DFT results

Pt5CdAs in P4/mmm, on the lattice of CdPt5P by DFT-HSE06 => calculated E_g 0.00 eV